DFT-r2SCAN predicts that Te at the Cu position in T′-CuLa2O4 (space group I4/mmm, no. 139) (1-in-5 replacement) has an energy of substitution of 0.3 eV. DFT-HSE06 gives W at the Ti position in Al4Ti2Sc (space group I4/mmm, no. 139) (1-in-8 replacement) an energy of substitution of 0.2 eV. revTPSS gives Cd at the Bi position (site 1 of 3) in pavonite (Bi3AgS5) (1-in-18 replacement) (remark: doubtful: it includes the strain energy of another functional's geometry) an energy of substitution of 0.1 eV. MS-B86bl predicts that Ag at the Fe position (13-fold site) in ε-Al8Fe5 (1-in-10 replacement) (remark: doubtful: it includes the strain energy of another functional's geometry) has an energy of substitution of 0.8 eV. DFT-r2SCAN predicts that P at the As position (site 2 of 3) in Ni3RuLa2As4 (space group C222, no. 21) (1-in-12 replacement) has an energy of substitution of -0.4 eV. DFT-HSE06 gives Ga substituting for Al in LaPtNiAl (space group R3m) (1 in 8) (remark: doubtful: it includes the strain energy of another functional's geometry) an energy of substitution of 0.3 eV. DFT-PBEsol gives As at the Te position in a sheet of ordered HfS1.5Te0.5 (1-in-6 replacement) an energy of substitution of 1.1 eV. DFT-PBEsol gives Si at the Ge position in Bi2Ge3O9 (space group P6_3/m, no. 176) (1-in-6 replacement) an energy of substitution of -3.5 eV.